DFT results

## orthorhombic LaOS(111) with a zinc-blende BeTe(110) overlayer
r²SCAN+rVV10 results
work of separation: 0.39 J/m²
shortest distance across: 2.07 Å
interface dipole: 0.92 eV

## Ir(001) deposited on GaN(10−10)
r²SCAN+rVV10 results
remark: this method failed its lab check
work of separation: 3.09 J/m²
work of adhesion (at most twice the metal's surface energy): 3.09 J/m²
contact angle: 98 degrees

## Ga(010) deposited on polar orthorhombic hafnia-type ZrO2(210)
r²SCAN+rVV10 results
remark: this method failed a lab check: a work of adhesion's change between two substrates
work of separation: 0.90 J/m²
work of adhesion (at most twice the metal's surface energy): 0.90 J/m²
contact angle: 109 degrees

## I-42d CdGeAs2(110) on I-42d MgGeAs2(110)
r²SCAN+rVV10 results
work of separation: 1.51 J/m²
shortest distance across: 2.43 Å
interface dipole: 0.10 eV